We ran r²SCAN on Nb2RuPt [P4/mmm] and found that its density is 12.56 g/cm³, its energy above competing phases is 41 meV/atom, its cohesive energy is 6.68 eV/atom and its states at Fermi level is 0.79 per eV per atom.